{"compound": "Ta₃Fe₅B₂", "space_group": "No. 127", "system": "ISPIN = 1", "method": "GGA-PBE", "heat of formation [eV/atom]": -0.45}
{"compound": "Th₃Ir₃Pd₂", "space_group": "No. 63", "method": "r²SCAN", "heat of formation [eV/atom]": -0.99}